DFT results

| compound | system | theory | remark | mean ICOHP per I-Si bond, added I with 1 Si neighbors [eV] | mean I-Si bond order (ICOBI) for added I bonded to 1 Si |
|---|---|---|---|---|---|
| H-terminated 4H-SiC(0001) (one H per top Si) with 3.1 H per nm² replaced by I | periodic surface cell, 0.98 nm² in area | r2SCAN+rVV10 | from a provisional projection; on the hexagonally stacked one of this polytype's two terraces | -5.42 | 0.89 |